Calculated properties

According to r2SCAN, a molybdenum interstitial in m-HfO2 (charge-state-specific ground-state geometry) (remark: the spin is unsure; not checked against measurements) has an ε(0/+1) − E_v of 3.59 eV, a linear pressure coefficient of ε(+1/0) − E_VBM of 0 meV/GPa and a pressure coefficient of E_C − ε(+1/0) of 5 meV/GPa.
At the r2SCAN level, an iron interstitial in 4H-SiC (total magnetic moment 1 μB for q = -1 and 0 μB for q = -2) (remark: this method missed its lab check) shows an ε(-2/-1) − E_v of 2.30 eV and an E_c − ε(-2/-1) of 0.30 eV.